DFT results

compound  space group  functional  result  experimental value
YSbO3  R-3  HSE06  calculated band gap 4.37 eV  -
ZnLi2GeS4  Pc  HSE06  calculated least direct gap 4.02 eV; calculated band gap with spin-orbit coupling 3.88 eV  band gap = 3.49 eV (β, monoclinic)